Simulation summary

Compound, Space group, System, Theory, Remark, Result
reaction Ta((CH3)3CN)(N(CH3)2)3(NH2)* + H* → Ta((CH3)3CN)(N(CH3)2)2(NH2)* + HN(CH3)2* on N-terminated ε-TaN(10-11), -, -, r²SCAN+rVV10//rev-vdW-DF2, this method puts whole depositions too far uphill, reaction energy (each species adsorbed separately) -1.12 eV
rutile TiO2, P42/mnm, "Mo on Ti's site, net spin 0 μB at charge +2 and 1 μB at charge +1", DD-r²SCAN + one-dimensional multiphonon theory with HSE06 coupling, "depends on the cell's size; the host also self-traps holes; other routes probably dominate; depends on where the coupling is taken; such values missed their lab check badly, and real capture can be far faster", direct multiphonon capture cross-section at 300 K (hole capture at charge +1) 1.8e-21 cm²
cubic diamond (C), -, "magnesium substitutional neighboring an oxygen substitutional (Mg_C–O_C), charge +2, spin 1, about C3v symmetry, nucleus: C with 3 C at 1.48 to 1.49 Å and 1 Mg at 1.87 Å, with the most spin, mean of 3 alike", r²SCAN on HSE06 geometries, -, net spin on the atom (in its Voronoi cell) 0.377 electrons
MgO, No. 225, "gallium-for-magnesium substitution neighboring a titanium-for-magnesium substitution (Ga_Mg–Ti_Mg), charge -1, spin 1, about C2v symmetry, nucleus: Ga with 6 O at 2.18 to 2.43 Å, part of the defect, 2.74 Å from the atom with the most spin", HSE06, the isotropic part lacks core polarization, isotropic ⁶⁹Ga hyperfine coupling a -354 MHz; axial ⁶⁹Ga hyperfine coupling b (A∥ = a + 2b) 2.49 MHz
fluorinated (-111)-oriented slab of monoclinic HfO2 with 18.3 × 10¹⁴ fluorine atoms per cm², -, "ligand transfer F* + SiH4 → H* + SiH3F, which hands H to a top Hf atom (originally bonded to 5 F and 3 O), surface area of 1.31 nm² per cell", ωB97M-V//r²SCAN+rVV10, "r2SCAN+rVV10 missed its lab check on barriers; the product has a lower form; the starting site has a lower form; the surface is metastable, as it has a lower form", "overall barrier (largest rise from any state to a later one, desorption included) 1.31 eV"
amorphous In-Ga-Zn-O (In:Ga:Zn = 1:3:6), -, "O atom (neighbours Zn at 1.92 Å (which has 4 O), Zn at 2.03 Å (5 O), Zn at 2.08 Å (4 O), In at 2.24 Å (6 O)), undefected host, quenched structure no. 5, broadening width 1 eV, energies corrected to reproduce the experimental peak in ZnO", r²SCAN with half a core hole, not checked against measurements; a learned potential made the glass, peak cross-section of the O K-edge absorption (1st of 2 peaks) 0.96 Mb; peak cross-section of the O K-edge absorption (2nd of 2 peaks) 1.25 Mb
bare Si0.5Ge0.5(100) slab with surface dimers buckled in a p(2 × 2) pattern, -, "Cl atom (bonded to Si; Cl-Si 2.11 Å; one of 4 alike) of intact adsorbed Si2Cl6, surface coverage 0.82 nm⁻²", HSE06 ΔSCF on r²SCAN+rVV10 geometries, "not checked against measurements; one random arrangement of the alloy; at best metastable, as a reacted form is lower", core-level Cl 2p3/2 binding-energy shift (relative to Cl bonded to Si in gaseous Si2Cl6) -2.49 eV
wurtzite GaN, -, "arsenic-for-nitrogen substitution neighboring a cadmium-for-gallium substitution (As_N–Cd_Ga), charge 0, spin 1/2, about Cs symmetry, nucleus: As with 3 Ga at 2.27 to 2.28 Å and 1 Cd at 2.47 Å, part of the defect and with the most spin", DD-PBE0 on HSE06 geometries, -, quadrupole coupling eQVzz/h of ⁷⁵As 222 MHz; net spin on the atom (in its Voronoi cell) 0.472 electrons
reaction RhCl3* + Si* → RhCl2* + SiCl* on Si-terminated MnP-type RhSi(011) (axes b < a < c) precovered with 12.6 Si per nm², -, in-plane cell area 1.58 nm², RPBE//rev-vdW-DF2, "the barrier may be too high, as the path starts above the reactants' lowest state; the surface itself rearranges; the layer rearranges into a higher form than its reference, and a lower one may exist; the search may have missed a lower arrangement of the layer; the clean surface's value is doubtful; further bonds break past the saddle", "energy of the transition state less that on the clean surface, both relative to the gas 1.43 eV"
amorphous In-Zn oxide (In:Zn = 2:1), -, "O atom (bonded to 3 In; 3.64 Å from the defect) at an O vacancy with one H 2.5 Å away (charge -1; as H on metal; the missing O was bonded to 4 In; the metals nearest to the vacant site are In at 1.6 Å, In at 1.9 Å, In at 2.4 Å, In at 2.6 Å and Zn at 3.6 Å)", r2SCAN, "such values missed their lab check; a learned potential made the glass; it may ionize in a larger cell; metals trap two of the electrons, and in HSE06 such forms are almost never as stable as charge +1", quadrupole coupling C_Q of ¹⁷O 5.51 MHz; field-gradient asymmetry η 0.39
"ZnS, layered hexagonal, buckling suppressed by constraint, Ca dopant on 33.3% of cation sites", -, "unstressed, disorder represented by a single Zn32Ca16S48 quasirandom cell", r²SCAN+rVV10, -, effective coordination number of Zn 3.6; mean bond length of Zn 2.359 Å; effective coordination number of Ca 4.8; mean bond length of Ca 2.716 Å; effective coordination number of S 3.6; mean bond length of S 2.438 Å
diamond cubic Si, Fd-3m, "Bi on Si's site next to C on Si's site, net spin 1 μB at charge 0 and 0 μB at charge -1", DD-r²SCAN, -, mass-weighted displacement ΔQ between the charge states (0/-1) 1.26 amu^½ Å; largest displacement of an atom between the charge states (0/-1) 0.22 Å
"Ba/Nb co-substituted Pca2₁ HfO2 (Ba on 3.12% of cation sites, Nb on 6.25% of cation sites)", -, "unstressed, one Hf29Nb2BaO64 SQS, uniform polarization inversion, SA-type oxygen displacement across the cation planes, Pbcm structure on the path", PBEsol, the same calculation in r2SCAN+rVV10 missed its lab check; real films switch at far lower fields, intrinsic coercive field from the path's steepest slope (forward) 17.4 MV/cm; intrinsic coercive field from the path's steepest slope (backward) 18.5 MV/cm
w-AlN, -, "native aluminum interstitial (Al_i), M_tot = 0 μ_B at q = +3, M_tot = 1 μ_B at q = +2, metastable state at q = +2", HSE06, one charge is never the lowest (negative U); one vibration describes it poorly; from an extrapolated curve; such values missed their lab check, "Huang Rhys factor (charge +2, from the geometry of charge +3) 42"
H:InP(001)-2×2, -, "reaction GaCl3(g) + H* → GaCl2* + HCl(g) (exchange with a surface group; the molecule's Cl atom bonds to the surface group's H atom, and the rest of the molecule stays on the surface) at a surface P atom, one H per dimer, 1.39 nm² cell", r²SCAN+rVV10, the saddle may be that of another motion, Cl-H distance at the transition state (a bond that the reaction forms) 1.32 Å; P-H distance at the transition state (a bond that the reaction breaks) 2.23 Å; Ga-Cl distance at the transition state (a bond that the reaction breaks) 4.66 Å; lower bound on the transition state's imaginary frequency 17 cm-1
O vacancy with added 2 F near the interface of SiO2 on relaxed Si0.5Ge0.5(001), -, distance from interface 1 into the amorphous SiO2: 0.0 Å, HSE06, one site in one model; shallow levels aren't counted, stable charge across the gap of Si0.5Ge0.5 0.00 e
amorphous In-Ga oxide (In:Ga = 1:5), -, "In atom (bonded to 6 O; 2.55 Å from the defect) at interstitial H (charge -1; as a hydroxyl; nearest metals In at 2.5 Å, Ga at 2.6 Å, Ga at 2.6 Å, In at 3.0 Å and Ga at 3.2 Å)", r2SCAN, "not checked against measurements; a learned potential made the glass; metals trap two of the electrons, and in HSE06 such forms are almost never as stable as charge +1; without the cell's charged background, about 0.2 eV higher per unit of positive charge; with the core hole its sign may differ", initial-state In 1s binding-energy shift (relative to its element's mean in the defect-free film) 0.18 eV; initial-state In 1s binding-energy shift (relative to the same atom without the defect) -0.08 eV
Ge(111) with one H on every top Ge atom after H→Cl exchange of 7.2 per nm², -, "reaction H(surface) + 1/2 Cl2(g) → Cl(surface) + 1/2 H2(g), surface area of 1.25 nm² per cell", RPBE//r²SCAN+rVV10, r2SCAN+rVV10 missed its lab check on metals, mean reaction energy (from zero up to this coverage) -1.30 eV
bare Ir(111) slab, -, "C atom (bonded to H and 2 C, and to Ir of the surface; C-C 1.44 to 1.48 Å, C-surface Ir 2.21 Å) of intact adsorbed (1,3-cyclohexadiene)(methylcyclopentadienyl)iridium, surface coverage 0.98 nm⁻²", r²SCAN+rVV10, "partly dissociated, with a bond stretched by over 18%", bond length C-H 1.09 Å; height above the adsorbate-free surface's top heavy atom 2.1 Å
WC, No. 187, "WC prototype, [10-11] tensile loading, all other stresses zero", r2SCAN, -, "transverse strain (perpendicular to the load and to [-12-10], at 1% tensile strain) -0.2 %; transverse strain (perpendicular to the load and to [-12-10], at 2.5% tensile strain) -0.4 %; transverse strain (perpendicular to the load and to [-12-10], at 5% tensile strain) -0.8 %; transverse strain (perpendicular to the load and to [-12-10], at 7.5% tensile strain) -1.3 %; transverse strain (perpendicular to the load and to [-12-10], at 10% tensile strain) -1.9 %; transverse strain (perpendicular to the load and to [-12-10], at 12.5% tensile strain) -2.7 %"
CHF3 on the unhydroxylated clean wz-ZnO(10-10) surface, -, "coverage 0.75 × 10¹⁴ cm⁻², molecular state", r²SCAN+rVV10, -, shortest bond from adsorbate F to surface Zn 2.43 Å; largest change in C-F bond length on adsorption 0.023 Å; largest change in C-H bond length on adsorption -0.001 Å
the reaction Ni(dmap)2* → Ni(CH3N(CH3)CH2C(CH3)O)(dmap)* + H* on Ni/Si-terminated NiSi(111) precovered with 2.6 N(CH3)2 per nm², -, "1.54 nm² cell, dmap: 1-dimethylamino-2-propoxide", harmonic transition-state theory on RPBE//rev-vdW-DF2, "the layer rearranges into a higher form than its reference, and a lower one may exist; a lower path, on which other bonds change too, may exist; may be too fast, as any rise to the separated fragments isn't counted; the reactant is unbound in this method, so this means little", log10 of the forward rate constant in s⁻¹ (200 °C) -11.3; log10 of the forward rate constant in s⁻¹ (300 °C) -7.0; log10 of the forward rate constant in s⁻¹ (400 °C) -4.0
amorphous Ga-Zn oxide (Ga:Zn = 1:1), -, "O atom (bonded to 2 Ga and 2 Zn; 2.48 Å from the defect) at an O vacancy (charge 0; the missing O was bonded to 1 Ga and 2 Zn; nearest metals Ga at 1.5 Å, Zn at 1.8 Å, Zn at 2.1 Å, Ga at 2.8 Å and Ga at 3.3 Å)", r2SCAN, such values missed their lab check; a learned potential made the glass, quadrupole coupling C_Q of ¹⁷O 1.80 MHz; field-gradient asymmetry η 0.58
amorphous GaZnO_x (Ga/Zn = 5/1), -, "Ga atom (bonded to 4 O; 3.57 Å from the defect) at an O vacancy (charge 0; the missing O was bonded to 3 Ga; nearest metals Ga at 1.5 Å, Ga at 1.6 Å, Ga at 2.2 Å, Ga at 3.1 Å and Zn at 3.5 Å)", LAK on r²SCAN geometries, such values missed their lab check; a learned potential made the glass, quadrupole coupling C_Q of ⁷¹Ga -16.2 MHz
alpha-Al2O3, R-3c, "Na on Al's site, charge +1, spin 3/2, about C3 symmetry, nucleus: O with 4 Al at 1.87 to 2.03 Å, 2.17 Å from the atom with the most spin, mean of 3 alike", r²SCAN on HSE06 geometries, the ground state is unsure; in a test radical the isotropic part was over 25% off the all-electron value, isotropic ¹⁷O hyperfine coupling a -20.6 MHz; axial ¹⁷O hyperfine coupling b (A∥ = a + 2b) -16.1 MHz
solid Cr(C6H9)(C5H5)(CO)2 (C6H9 has SMILES C1=CCCC[CH-]1), -, "molecular crystal, space group P21/c, 4 formula units per primitive cell", r²SCAN-D4//rev-vdW-DF2, the same calculation in rev-vdW-DF2 missed its lab check on differences between like compounds, static sublimation energy (no vibrations) 95.1 kJ/mol; sublimation enthalpy at 298 K 89.9 kJ/mol; D4 dispersion part of the static sublimation energy 59.2 kJ/mol
a-SiO2 carrying 2.1 trimethylsilyloxy groups and 2.1 OH per square nanometre, -, "C atom (in C3H6O2; bonded to 2 O and C, and to C of the surface) of reacted EtCOOH (turned into C4H9O2 (with CH3 from the slab, on Si)), surface coverage 0.69 nm⁻²", r²SCAN on r²SCAN+rVV10 geometries, "one small patch, and a learned potential made the glass; the surface is metastable, as it has a lower form; other products may be lower", "Bader charge of C (ground state) 1.05 e; Bader charge of C (with the core hole, counting its charge) -0.06 e; adsorbate's gain of Bader electrons with the core hole (which overstates the charge transfer) 0.65"
amorphous In-Ga-Zn-O (In:Ga:Zn = 3:2:1), -, "O atom (bonded to 4 In and 1 Zn; 3.05 Å from the defect) at an O vacancy holding one H (charge -1; as H on metal; the missing O was bonded to 2 In, 1 Ga and 1 Zn; nearest metals Zn at 1.8 Å, Ga at 2.0 Å, In at 2.2 Å, In at 2.6 Å and In at 3.3 Å)", HSE06 on r²SCAN geometries, "such values missed their lab check; a learned potential made the glass; it may ionize in a larger cell; metals trap two of the electrons, and in HSE06 such forms are almost never as stable as charge +1; includes a lasting rearrangement of the glass", quadrupole coupling C_Q of ¹⁷O -2.20 MHz
amorphous In-Ga-Zn oxide (In:Ga:Zn = 2:1:3), -, "O atom (bonded to 3 In at 2.08 to 2.13 Å), defect-free, quenched sample 5", r²SCAN with semicore states, such values missed their lab check; a learned potential made the glass, quadrupole coupling C_Q of ¹⁷O 5.81 MHz
polar orthorhombic (Pca21) HfO2 with Mg on 3.12% of the cation sites and W on 3.12% of the cation sites, -, "stress-free, one quasi-random Hf30MgWO64 cell, uniform polarization reversal through the tetragonal structure", PBEsol, "the same calculation in r2SCAN+rVV10 missed its lab check; the tetragonal structure is no minimum here, so the path may pass by others; real films switch at far lower fields", intrinsic coercive field from the path's steepest slope (forward) 15.9 MV/cm; intrinsic coercive field from the path's steepest slope (backward) 16.2 MV/cm
4H-SiC, -, "molybdenum-for-silicon substitution (Mo_Si), 4H polytype, charge -1, spin 3/2, on the quasi-cubic site of Si, about Cs symmetry, nucleus: Si with 4 C at 1.85 to 1.91 Å, 3.16 Å from the atom with the most spin, mean of 2 alike", PBEsol on HSE06 geometries, the isotropic part lacks core polarization, isotropic ²⁹Si hyperfine coupling a -16.7 MHz; axial ²⁹Si hyperfine coupling b (A∥ = a + 2b) -0.75 MHz
O dangling bond (backed by one Ge) with added H near the interface of GeO2 on Ge(001), -, distance from interface 2 into the amorphous GeO2: 5.0 Å, HSE06, one site in one model; a lower structure may be missing; not checked against measurements, passivation reaction energy (negative if exothermic) exchanging atoms with H2 molecules (Fermi level at mid-gap of Ge) -2.71 eV